When Ir-site Ru in tetragonal InIr4Se8 (I-4m2) (1 of 8 replaced) is calculated with PBEsol, the density of states within about 0.4 eV of the Fermi energy is 0.315 states/eV per atom. When orthorhombic PtSi2 (Pnnm) is calculated with r2SCAN, the V/N is 16 Å3/atom. When C-site N (next to 3 Hf and 3 W) in rhombohedral WNb2Hf2C5 (R3m) (1 of 20 replaced) is calculated with r2SCAN, the lattice parameter along the a axis is 3.195 Å, the length of lattice vector c is 39.06 Å, the average distance from the dopant site to its 6 nearest neighbors is 2.330 Å and the per-atom volume change ΔV/V0 is 0.063 %. When tetragonal VTiGe (I4/mmm) is calculated with r2SCAN, the lattice parameter along the a axis is 3.593 Å, the length of lattice vector c is 13.91 Å, the calculated density is 6.338 g/cm³, the average distance from each atom to its closest neighbor is 2.581 Å and the minimum interatomic distance is 2.541 Å. We ran HSE06 on the (100) orthorhombic AlRu2P surface (Cmcm) (4.6 Å thick film) (remark: doubtful: it includes the strain energy of another functional's geometry) and found that its surface energy γ is 2.4 J m⁻². We ran HSE06 on Ge-site Sb (next to 3 Si and 1 Sn) in monoclinic SnSi5Ge6 (P2) (1 of 12 replaced) and found that its calculated widest band gap in the vicinity of the Fermi level is 0.886 eV and its calculated energy gap between occupied and unoccupied states is 0.000 eV. When a neutral Zr self-interstitial in hexagonal SnGaZr4N2 (P-6m2) (32-atom supercell, elemental reference states) is calculated with PBEsol (remark: doubtful), the formation enthalpy is 1.7 eV. We ran r2SCAN on Si-site Rh in Mn5Si3-type Y5Si3 (1 of 12 replaced) and found that its lattice parameter along the a axis is 8.433 Å, its length of lattice vector c is 6.397 Å, its average distance from the dopant site to its 11 nearest neighbors is 3.170 Å and its per-atom volume change ΔV/V0 is -0.255 %. When a nanosheet of orthorhombic OsOCl2 (Immm) (2-layer slab) is calculated with HSE06+D3(BJ) (remark: doubtful), the work function Φ is 5.3 eV. We ran r2SCAN on Mo-site vanadium (site 3 of 3) in monoclinic Mo5WTa6 (C2/m) (1 of 10 replaced) and found that its density of states within about 0.4 eV of the Fermi energy is 0.823 states/eV per atom. When the (010) orthorhombic AlGaSc3N5 surface (Imm2) (6.6 Å thick film) is calculated with SevenNet-l3i5 (machine-learned potential), the surface energy γ is 0.9 J m⁻². When a sheet of HfW2O8 (P-3m1) (2 layers) is calculated with r²SCAN+D3(BJ), the CBM depth below vacuum is 5.1 eV. We ran MS1 on the (010) surface of MgCdHg3Te5 (Imm2) (9.2 Å film) and found that its CBM depth below vacuum is 4.2 eV. We ran BLYP on Al-site Sn in trigonal AlLiCs2Cl6 (P-3m1) (16.7% Sn doping) and found that its total magnetic moment per cell is 1 μ_B and its maximum atom-resolved spin moment is 0.296 μ_B. When the (0001) surface of BaMn3As3 (P63/m) (4.1 Å film) is calculated with PBEsol, the average distance from each atom to its closest neighbor is 2.425 Å, the slab thickness d between the centres of the outermost atoms is 2.239 Å and the minimum interatomic distance is 2.271 Å. When the (110) surface of CsUAuTe3 (Cmcm) (12.5 Å film) is calculated with r2SCAN, the maximum atom-resolved spin moment is 2.264 μ_B.